compound, space group, functional, bulk modulus [GPa]
orthorhombic NaAlAs4, "Pnma, No. 62", r²SCAN+rVV10, 37
trigonal Ga2Si3Se2, "P-3m1, No. 164", r²SCAN+rVV10, 43
MgFeV4O12, C2/c, r²SCAN+U, 44
trigonal KIn4SnTe6, "P-3m1, No. 164", r²SCAN+rVV10, 41
tetragonal PtInTaO6, "P4_2nm, No. 102", DFT-r2SCAN, 230
tetragonal Co8Ir, "I4/mmm, No. 139", DFT-r2SCAN, 213
monoclinic Ti2V2O9, "C2/c, No. 15", DFT-r2SCAN, 155
trigonal LiCu3Bi8Te2, "P3m1, No. 156", r²SCAN+rVV10, 40
hexagonal Pa3Tc2RhSn3, "P-62m, No. 189", DFT-r2SCAN, 151
tetragonal Pd4Au4Sb, "I4/mmm, No. 139", DFT-PBEsol, 176
YNb3O6, P-62m, DFT-r2SCAN, 173
monoclinic Cd3Se2S, "Cc, No. 9", r²SCAN+rVV10, 57
orthorhombic MgGa2GeN4, "Pmn2_1, No. 31", DFT-r2SCAN, 180
orthorhombic ordered Sn0.2Ge0.8Se, "Pnma, No. 62", r²SCAN+rVV10, 30
Mn4N3, I4/mmm, DFT-r2SCAN, 140
trigonal AsP, "P3m1, No. 156", DFT-r2SCAN, 24